DFT results

With GGA-PBEsol, we obtain for a (100)-oriented surface of orthorhombic PtY₃ in Pnma (film thickness 10.5 Å) a specific surface energy of 1.21 J m⁻².
Calculations on a (100)-oriented surface of orthorhombic CdSr₂Sb₂ in Cmc2₁ (film thickness 4.7 Å) with r2SCAN+SOC (remark: doubtful: it includes the strain energy of another functional's geometry) yield a specific surface energy of 0.70 J m⁻².
Calculations on a (110)-oriented surface of cubic GaCoIrSc in F4̄3m (film thickness 12.9 Å) with PET-OMat-S (machine-learned potential) yield a specific surface energy of 1.60 J m⁻².
Calculations on the (100) surface of Fe3Ni in Immm (8.6 Å film) with GGA-PBEsol yield a specific surface energy of 2.70 J m⁻².
Calculations on a (010)-oriented surface of monoclinic Cu₃Ni₂Pt in Cm (film thickness 5.2 Å) with HSE (remark: doubtful: it includes the strain energy of another functional's geometry) yield a specific surface energy of 1.13 J m⁻².
Calculations on a (111)-oriented surface of L12 Mn₃Sb in Pm3̄m (film thickness 6.5 Å) with r²SCAN yield a specific surface energy of 1.20 J m⁻².
Calculations on a (101̄0)-oriented surface of rhombohedral AlZn₂Au₄Mg in R3̄m (film thickness 5.2 Å) with GGA-PBEsol yield a specific surface energy of 0.84 J m⁻².
Calculations on the (110) surface of Rb2TeSe2 in Cmc21 (19.0 Å film) with MACE-MPA-0+D3(BJ) (machine-learned potential) yield a specific surface energy of 0.32 J m⁻².
Calculations on a (101)-oriented surface of tetragonal Ni₅HfSc₄ in P4/mmm (film thickness 9.2 Å) with HSE (remark: doubtful: it includes the strain energy of another functional's geometry) yield a specific surface energy of 1.84 J m⁻².
Calculations on the (010) surface of SrPtZn in Pnma (4.4 Å film) with GGA-PBEsol yield a specific surface energy of 0.77 J m⁻².
With r²SCAN, we obtain for the (101) surface of Ba2CaCu2ZnO6 in P4/mmm (3.7 Å film) a specific surface energy of 0.78 J m⁻².
Calculations on a (101̄1)-oriented surface of trigonal Co₄Fe in P3̄m1 (film thickness 8.5 Å) with HSE (remark: doubtful: it includes the strain energy of another functional's geometry) yield a specific surface energy of 1.71 J m⁻².